the reaction BO* → B* + O* on Ni-terminated δ-Ni2Si(100) (axes b < a < c)
functional: rev-vdW-DF2
length of the breaking B-O bond in the transition state: 2.31 angstrom
magnitude of the TS imaginary frequency with the slab atoms held fixed: 110 cm⁻¹
net Bader charge of the adsorbate at the transition state: -1.35 e
ΔE_ZPE‡ for the forward reaction: -0.04 eV

BH2OC(CH3)(CHC(CH3)(O))* → acac* + BH2* on Ir(211), acac: acetylacetonate
functional: rev-vdW-DF2
remark: the barrier may be far too high, as the path may not begin at the reactant's lowest pose; the saddle is mainly another motion than the bond's breaking; further bonds break past the saddle
length of the breaking B-O bond in the transition state: 1.60 angstrom
magnitude of the TS imaginary frequency with the slab atoms held fixed: 26 cm⁻¹
net Bader charge of the adsorbate at the transition state: -0.39 e
ΔE_ZPE‡ for the forward reaction: -0.10 eV

BH2OC(CH3)(CHC(CH3)(O))* → acac* + BH2* on Rh(211), acac: acetylacetonate
functional: rev-vdW-DF2
length of the breaking B-O bond in the transition state: 2.18 angstrom
magnitude of the TS imaginary frequency with the slab atoms held fixed: 229 cm⁻¹
net Bader charge of the adsorbate at the transition state: -0.56 e
ΔE_ZPE‡ for the forward reaction: -0.07 eV